Computed values

Sn₂Zn₂Se₃Te (space group Pmmm, orthorhombic) was studied in DFT (PBE), where its theoretical density equals 6.039 g/cc, its average nearest-neighbor distance equals 2.851 Å, its lattice parameter a equals 4.155 Å, its b lattice parameter equals 5.731 Å, its c equals 8.461 Å and its average Zn-site bond length (6 nearest neighbors) equals 2.934 Å.
Within DFT (PBEsol), BaSrHfSnO₆ (space group F4̄3m, cubic) is found to have a theoretical density of 7.386 g/cc, an average nearest-neighbor distance of 2.225 Å, a lattice parameter a of 8.222 Å and an average Hf-site bond length (6 nearest neighbors) of 2.054 Å.
Within DFT (PBEsol), AgWO₃ (space group Pm3̄m, cubic) is found to have a theoretical density of 9.547 g/cc, an average nearest-neighbor distance of 2.109 Å, a lattice parameter a of 3.895 Å and an average Ag-site bond length (12 nearest neighbors) of 2.754 Å.
VNbN₂ (space group P6₃/mmc, hexagonal) was studied in DFT (PBE), where its theoretical density equals 7.301 g/cc, its average nearest-neighbor distance equals 2.118 Å, its lattice parameter a equals 2.842 Å, its c equals 11.17 Å and its average Nb-site bond length (6 nearest neighbors) equals 2.236 Å.